DFT results

metathesis reaction MoF6 + SiH(CH3)3 → MoHF5 + SiF(CH3)3 in the gas phase by ωB97X-D3(BJ) -> r_Mo–H (new bond in product 1) 1.65 Å, Mo-H Mayer BO (bond formed, product 1) 0.92, charge on Mo in the first product from Hirshfeld population analysis 1.06 e, distance between the newly bonded Si and F atoms in the second product 1.62 Å, Mayer's bond order for the new silicon-fluorine bond in the second-listed product 1.07, q_Hirshfeld(Si) in product 2 0.45 e
gaseous MoH(CO)4⁺, singlet, cation of: tetracarbonylhydridomolybdenum by ωB97X-D3(BJ) -> d(Mo–H) 1.650 Å, smallest molybdenum–carbon internuclear separation (central atom to ligand) 1.977 Å, longest center-to-ligand Mo–C distance 2.136 Å, minimum bond angle θ(C–Mo–C) 82 °, widest C–Mo–C angle 177 °, smallest ∠(C–Mo–H) 60 °
metathesis reaction MoO2Cl2 + SiH2Cl2 → MoH(O)2Cl + SiHCl3 in the gas phase by ωB97X-D3(BJ) -> r_Mo–H (new bond in product 1) 1.70 Å, Mo-H Mayer BO (bond formed, product 1) 0.93, charge on Mo in the first product from Hirshfeld population analysis 0.86 e, distance between the newly bonded Si and Cl atoms in the second product 2.03 Å, Mayer's bond order for the new silicon-chlorine bond in the second-listed product 1.22, q_Hirshfeld(Si) in product 2 0.35 e
gaseous MoHCl2⁻, quintet, anion of: dichlorohydridomolybdenum by ωB97X-D3(BJ) -> d(Mo–H) 1.725 Å, Mo–Cl distance (center to ligand) 2.415 Å, angle between two Mo–Cl bonds 154 °, Cl–Mo–H angle 103 °
the reactant complex of the gas-phase abstraction MoHCp(CO)3 + OH → MoCp(CO)3 + H2O, doublet by ωB97X-D3(BJ) -> interatomic distance R(Mo-H) for the bond cleaved during the reaction 1.70 Å, Mo-H MBO (bond broken on reaction) 0.73, d(O–H) for the bond formed by the reaction 2.77 Å, Mayer bond order (MBO) of the O–H bond created during the reaction 0.00
reactant complex of the gas-phase reaction MoH2Cp2 + HOSiH2OSiH2OH → MoH(OSiH2OSiH2OH)Cp2 + H2, singlet; path: proton relay through the neighboring OH; second reactant: a molecular model of a pair of neighbouring silanols; surface modeled: silica by ωB97X-D3(BJ) -> interatomic distance R(Mo-H) for the bond cleaved during the reaction 1.68 Å, Mo-H MBO (bond broken on reaction) 0.84, H-O distance (shorter bond that the reaction breaks) 0.97 Å, H-O Mayer bond order (shorter bond that the reaction breaks) 0.88, H-O distance (longer bond that the reaction breaks) 0.98 Å, H-O Mayer bond order (longer bond that the reaction breaks) 0.88
the gas-phase reaction MoH2Cp2 + cyclo[OSiH2OSiH2] → MoH(OSiH2OSiH3)Cp2, second reactant: a molecular model of a siloxane ring of two Si; surface modeled: silica by ωB97X-D3(BJ) -> length of the reacting Mo–H bond in the first reactant 1.67 Å, Mayer bond order of the reacting Mo-H bond in the first reactant 0.84, Hirshfeld charge q_Mo in reactant 1 0.35 e, length of the reacting Si–O bond in the second reactant 1.68 Å, Mayer's bond order for the reacting silicon-oxygen bond in the second-listed reactant 1.06, Hirshfeld charge of the reacting Si atom in the second reactant 0.5 e
reactant complex of the gas-phase ligand exchange MoH2Cp2 + Zn(C2H5)2 → MoH(C2H5)Cp2 + ZnH(C2H5), multiplicity = 1 by ωB97X-D3(BJ) -> interatomic distance R(Mo-H) for the bond cleaved during the reaction 1.69 Å, Mo-H MBO (bond broken on reaction) 0.75, interatomic distance R(Zn-C) for the bond cleaved during the reaction 2.00 Å, Zn-C MBO (bond broken on reaction) 0.93, d(Mo–C) for the bond formed by the reaction 4.17 Å, Mayer bond order (MBO) of the Mo–C bond created during the reaction 0.00